DFT results

Compound & System & Theory & Remark & E$_{TS}$ − E$_{IS}$ [eV] & Barrier height for the reverse reaction [eV] \\
\hline
threefold-coordinated Si atom (O_3≡Si•) near the interface of SiO$_{2}$ on polar 4H-SiC faces & 4.6 Å into the amorphous SiO2 from interface 1, the Si face, (0001), of 4H-SiC against SiO2, total charge 0, reaction: Si• + H2O → Si-OH + H & hybrid DFT (HSE06) & one path at one site in one model; a higher saddle may be missing; not checked against measurements & 0.66 & 1.11 \\